Computed values

When two-step (AB) thermal ALD of Rh on single-crystal Rh(100), A = Rh(CH2CHCH2)3, B = HCOOH (doses: 10 Pa for 2 s then 100 Pa for 10 s, with 5 s purges) is calculated with a mean-field microkinetic model on RPBE//rev-vdW-DF2 (worse than guessing on published processes) (remark: this model missed its lab check; the precursor already loosens a ligand as it lands; the model has no sink for the precursor's carbon, so any that stays limits growth; saturation is unsure, as dense layers rebuild the surface; no growth of Rh, with solid C favoured; that may be false, as this functional puts deposition too far uphill), the net Rh loading per cycle at T = 100 °C is 0.00 atoms/nm², the net Rh loading per cycle at T = 200 °C is 0.00 atoms/nm², the net Rh loading per cycle at T = 300 °C is 0.00 atoms/nm² and the net Rh loading per cycle at T = 400 °C is 0.00 atoms/nm².